With r²SCAN, we obtain for the (100) surface of Sc3IrO [Cmcm] (ending in Sc3IrO over Sc3IrO) an isotropic part of the surface stress tensor (positive for tension) of 1.9 N/m.